Compound & System & Method & Remark & Result \\
\hline
decomposition of surface-bound CH3OH to surface-bound CH2OH and H on Mo(110) with 10.7 coadsorbed F atoms per nm² & surface cell area 1.12 nm² & harmonic transition-state theory on RPBE//rev-vdW-DF2 & the layer rearranges into a lower form than its reference; the layer has a lower arrangement that the search missed; the barrier may be too high, as the path starts above the reactants' lowest state; counts from the reactant's rearranged layer; the top may be too high, as its layer is in a higher form than the reactant's & log10 of the forward rate constant in s⁻¹ at 200 °C -0.1; log10 of the forward rate constant in s⁻¹ at 300 °C 2.1; log10 of the forward rate constant in s⁻¹ at 400 °C 3.7 \\
H2O* → OH* + H* on Co/Si-terminated CoSi(100) & - & harmonic transition-state theory on r²SCAN+rVV10//rev-vdW-DF2 & the same calculation in rev-vdW-DF2 missed its lab check on barriers; the slab's lower magnetic state isn't used & log10 of the forward rate constant in s⁻¹ at 200 °C 3.8; log10 of the forward rate constant in s⁻¹ at 300 °C 5.2; log10 of the forward rate constant in s⁻¹ at 400 °C 6.3; reactive sticking coefficient at 300 °C (log10) -3.3 \\
reaction Ru(acac)3* → Ru(CH3C(O)CHC(CH2)O)(acac)2* + H* on Ru(0001) precovered with 1.3 acac per nm² & 1.59 nm² cell, acac: acetylacetonate & harmonic transition-state theory on optB88-vdW//rev-vdW-DF2 & the same calculation in rev-vdW-DF2 missed its lab check on clean surfaces' barriers; may be too fast, as any rise to the separated fragments isn't counted & log10 of the forward rate constant in s⁻¹ at 200 °C 12.2; log10 of the forward rate constant in s⁻¹ at 300 °C 12.3; log10 of the forward rate constant in s⁻¹ at 400 °C 12.4 \\
*CH3CH decomposition to *CH3 + *CH over the Si-terminated (021) facet of ZrSi2 (lattice constants c < a < b) & - & harmonic transition-state theory on RPBE//rev-vdW-DF2 & - & log10 of the forward rate constant in s⁻¹ at 200 °C -8.4; log10 of the forward rate constant in s⁻¹ at 300 °C -4.7; log10 of the forward rate constant in s⁻¹ at 400 °C -2.0; log10 kb (s⁻¹ per site, unit coverages) at 300 °C -11.5 \\